Computed values

| crystal | case | method | remark | quadrupole coupling C_Q of ⁷¹Ga [MHz] |
|---|---|---|---|---|
| InGaZnO4 quenched into the amorphous state at 270 K ps⁻¹ | Ga atom (bonded to 4 O at 1.78 to 1.90 Å), quenched, defect-free, sample ID 5 | HSE06 on r2SCAN geometries | such values missed their lab check; a learned potential made the glass | -22.6 |